formula & space group & case & method & ΔE vs. the undeformed cell [meV atom⁻¹] & mean in-plane stress σ∥ (positive = tensile) [GPa] \\
\hline
Mg2CdZn3O6 & P3m1 & biaxially strained by -2.4% in the (11-20) plane & PET-OMat-S (machine-learned potential) & 10.89 & -6.978 \\
AlInGa2Sb4 & P-4m2 & biaxially strained by -0.5% in the (100) plane & DFT (PBE) & 0.409 & -0.414 \\